tetragonal CaAg₂Ge₂ (calcium silver germanide) (space group I4/mmm, #139); r²SCAN; modulus of rigidity (G): 33 GPa; Young's modulus: 86 GPa